SrCo$_3$(PO$_4$)$_3$ (Imma), T = 600 K
functional: r²SCAN+U
frequency at 50% cumulative lattice thermal conductivity: 63 cm-1
frequency at 90% cumulative lattice thermal conductivity: 235 cm-1

Mg$_{14}$CoVO$_{16}$ (P4/mmm), T = 600 K
functional: r²SCAN+U
frequency at 50% cumulative lattice thermal conductivity: 100 cm-1
frequency at 90% cumulative lattice thermal conductivity: 325 cm-1